Computed values

With harmonic transition-state theory on RPBE//rev-vdW-DF2, we obtain for the reaction Ti(cyclo[CCHCHCHCH])(N(CH3)2)3* → Ti(N(CH3)2)3* + cyclo[CCHCHCHCH]* on Si-terminated TiSi(210) (axes b < c < a) a log10 of the rate constant of the forward reaction in s⁻¹ at 200 °C of 2.8, a log10 of the rate constant of the forward reaction in s⁻¹ at 300 °C of 4.4, a log10 of the rate constant of the forward reaction in s⁻¹ at 400 °C of 5.5 and a base-10 logarithm of the per-site reverse rate constant in s⁻¹ at 300 °C and unit coverages of 0.8. With harmonic transition-state theory on optB88-vdW//rev-vdW-DF2, we obtain for the reaction hfac* + HCOOH* → Hhfac* + HCOO* on Ir(111) (Hhfac: hexafluoroacetylacetone (enol), hfac: hexafluoroacetylacetonate) (remark: the same calculation in rev-vdW-DF2 missed its lab check on barriers; a lower minimum lies just before the saddle) a log10 of the forward rate constant in site⁻¹ s⁻¹ at 200 °C and unit coverages of 13.0, a log10 of the forward rate constant in site⁻¹ s⁻¹ at 300 °C and unit coverages of 13.1 and a log10 of the forward rate constant in site⁻¹ s⁻¹ at 400 °C and unit coverages of 13.1.